{"compound": "α-cristobalite SiO2(101) with 4.9 single silanols per nm²", "system": "reaction O-Ru(EtCp)* + O3 → O-Ru(EtCpO3)* (oxidant's insertion; following O-H* + Ru(EtCp)(dmpd) → O-Ru(EtCp)* + Hdmpd; the grafted Ru is bonded to one O and one OH of the surface; dmpd = 2,4-dimethylpentadienyl), 1.63 nm² cell", "method": "r²SCAN+rVV10", "remark": "not checked against measurements; a spin crossing wasn't calculated; its electronic state is in doubt; one determinant describes ozone poorly; the surface has already gained unpaired spins", "activation barrier (from the adsorbed state) [eV]": 0.77, "overall barrier (largest rise from any state to a later one) [eV]": 0.77}
{"compound": "Si(100)-(2×1), with one F on each dimer atom", "system": "etch step (*Ge)2(*GeF)SiF + HF(g) → (*Ge)(*GeF)SiF2 + *GeH (HF breaking the Si-Ge back bond; Ge in place of three of the site's Si neighbours), 1.18 nm² cell", "method": "HSE06-D3(BJ)//r²SCAN+rVV10", "remark": "r2SCAN+rVV10 missed its lab check on barriers", "activation barrier (from the adsorbed state) [eV]": 1.58, "transition-state energy (relative to the separated reactants) [eV]": 1.27, "reverse barrier [eV]": 1.73}
{"compound": "(0001) surface of β-Si₃N₄ terminated by NH₂ (6.0 nm⁻²) and NH (6.0 nm⁻²)", "system": "etch step (*N)SiF3 + MeOH(g) → *NH + SiF3(OCH3)(g) (MeOH breaking the last Si-N back bond; once the site has reacted with 2 HF; the site also has a dative bond), 1.50 nm² cell", "method": "HSE06-D3(BJ)//r²SCAN+rVV10 with a ωB97M-V cluster correction", "remark": "r2SCAN+rVV10 missed its lab check on barriers; the reference surface relaxed to a lower form", "activation barrier (from the adsorbed state) [eV]": 1.07, "transition-state energy (relative to the separated reactants) [eV]": 0.52, "reverse barrier (from the adsorbed products) [eV]": 1.55}
{"compound": "bare W(110)", "system": "reaction SiMe2(nBu)(NMe2) → C8H20NSi* + H* (by C-H scission; SiMe2(nBu)(NMe2) = butyl(dimethylamino)dimethylsilane), 1.13 nm² cell", "method": "rev-vdW-DF2//r²SCAN+rVV10", "remark": "r2SCAN+rVV10 missed its lab check on barriers; crowded by its periodic images", "activation barrier (from the adsorbed state) [eV]": 0.31, "transition-state energy (relative to the separated reactants) [eV]": -1.09}
{"compound": "α-phase Al₂O₃(0001) surface after hydroxylation, with an areal density of bridging OH of 15.3 nm⁻²", "system": "reaction O-H* + O-Co(C5H5)* → (O)2Co* + CpH (later ligand exchange; following O-H* + CoCp2 → O-Co(C5H5)* + CpH; the grafted Co is bonded to one O and two OH of the surface), 1.37 nm² cell", "method": "r²SCAN+rVV10", "remark": "this method missed its lab check on barriers; a spin crossing wasn't calculated; the reference surface isn't in its lowest form; the surface rearranged as it relaxed", "activation barrier (from the start of the path) [eV]": 1.39, "reverse barrier (from the adsorbed products) [eV]": 0.55, "overall barrier (largest rise from any state to a later one, desorption included) [eV]": 2.60}
{"compound": "otherwise H-saturated Si(001)(2×1)", "system": "reaction SiH2CH3* + H* → SiH2* + CH4(g) (elimination from an adsorbed fragment; the group's CH3 leaves with the other site's H) at neighbouring atoms of two dimers in one row (Ge-SiH2CH3 and Ge-H), 2.36 nm² cell", "method": "r²SCAN+rVV10", "remark": "not checked against measurements", "activation barrier [eV]": 2.53}
{"compound": "amorphous HfO₂ with 6.7 OH/nm²", "system": "reaction O-H* + HfCp2Me2 → O-Hf(C5H5)Me2* + CpH (HfCp2Me2 = bis(cyclopentadienyl)dimethylhafnium), 1.19 nm² cell", "method": "ωB97M-V//r²SCAN+rVV10", "remark": "r2SCAN+rVV10 missed its lab check on barriers; one patch of a glass that a learned potential made", "activation barrier (from the adsorbed state) [eV]": 1.36, "transition-state energy (relative to the separated reactants) [eV]": 0.05}
{"compound": "Au(111) with 7.7 F per nm² on its terrace", "system": "etch step *AuF + *F → AuF2(g) (the Au is an adatom, and takes F from the terrace), 1.16 nm² cell", "method": "rev-vdW-DF2//r²SCAN+rVV10", "remark": "not checked against measurements; the initial surface has a lower form", "activation barrier [eV]": 0.05}
{"compound": "otherwise adsorbate-free InP(001) in the 2×4 mixed-dimer structure", "system": "reaction CH3* + H* → CH4(g) (recombinative desorption) at the two atoms of one dimer (In-CH3 and P-H), 2.77 nm² cell", "method": "HSE06-D3(BJ)//r²SCAN+rVV10", "remark": "r2SCAN+rVV10 missed its lab check on barriers", "activation barrier [eV]": 1.62, "reverse barrier (from the adsorbed products) [eV]": 1.83}
{"compound": "hydroxylated monoclinic ZrO₂(1̄11) facet bearing 4.5 bridging OH groups per square nanometer", "system": "reaction Ru(chd)(CO)3 → Ru(chd)(CO)2* + CO (Ru(chd)(CO)3 = tricarbonyl(1,3-cyclohexadiene)ruthenium), 1.33 nm² cell", "method": "r²SCAN+rVV10", "remark": "this method missed its lab check on barriers", "activation barrier (from the adsorbed state) [eV]": 1.33, "transition-state energy (relative to the separated reactants) [eV]": 0.43}
{"compound": "amorphous MoO₃ with 4.1 OH/nm² (model of the native oxide on Mo)", "system": "reaction [C2H3O2]* + Hf(NMe2)4 → NMe2* + [C2H3O2]Hf(NMe2)3* (Hf(NMe2)4 = tetrakis(dimethylamido)hafnium) at a full inhibitor layer of acetic acid (bound by AcOH + OH* → C2H3O2* + H2O; 4.1 per nm²), 1.46 nm² cell", "method": "rev-vdW-DF2//r²SCAN+rVV10", "remark": "not checked against measurements; a lower path may exist; from a constrained structure, not a true saddle; includes a rearrangement of the surface; one patch of a glass that a learned potential made; the reference layer relaxed to a lower form", "activation barrier (from the adsorbed state) [eV]": 0.25}
{"compound": "clean (001) surface of silicon with 2×1 periodicity", "system": "reaction Si2H6(g) → Si2H5* + H* (dissociative adsorption; Si2H5 goes to the C atom and H to the Si atom) at the two atoms of one dimer (bare Si and bare C), 2.36 nm² cell", "method": "r²SCAN+rVV10", "remark": "this method missed its lab check on barriers", "activation barrier (from the adsorbed state) [eV]": 0.09, "transition-state energy (relative to the separated reactants) [eV]": -0.37, "reverse barrier [eV]": 2.06, "overall barrier (largest rise from any state to a later one) [eV]": 0.09}